Calculated properties

the reaction Co(CH2CHCH2)(CO)3* → Co(CH2CHCH2)(CO)2* + CO* on Si-terminated CoSi2(111) | optB88-vdW//rev-vdW-DF2 (remark: this method puts whole depositions too far uphill; an adsorbed state has a lower form, perhaps behind a barrier) | ΔE_rxn (species adsorbed separately): -1.42 eV
otherwise clean 2×1 surface of fully strained Si₀.₅Ge₀.₅(001) on Si, in-plane strain −2.0%, reaction SiH2Cl* → SiH2* + Cl* (decomposition of an adsorbed fragment; the group's Cl moves to a surface Si atom that is three or more bonds from its site, and its Si atom bonds to a surface Ge atom that is two bonds from its site) at the two atoms of one dimer (Si-SiH2Cl and Si-Cl), 2.36 nm² slab cell | r2SCAN+rVV10 (remark: not checked against measurements; a state with two lone dangling bonds may have a lower, spin-polarized form; one random arrangement of the alloy; the reference surface relaxed to a lower form) | reaction energy (ΔE_rxn): -0.22 eV